Calculations on a C atom (in C8H23OSb2Si2; bonded to 2 H, O and C) of the adsorbed product of the step O-Sb(OEt)2* + Sb(SiMe3)3 → O-Sb(OEt)(Sb(SiMe3)2)* + SiMe3(OEt) (earlier: Sb(OEt)3 binds at O-H and loses OEt as EtOH) on (101)-oriented α-cristobalite SiO2 with a single-silanol surface concentration of 4.9 × 10¹⁴ cm⁻² (coverage 0.61 per nm²) with HSE06 ΔSCF on r²SCAN+rVV10 geometries (remark: not checked against measurements; the product may have lower forms; less sure, as electrons probably drifted into a level that the hole pulls down) yield a core-level C 1s binding-energy shift (relative to C bonded to 2 H, O and C in gaseous Sb(OEt)3) of 0.05 eV.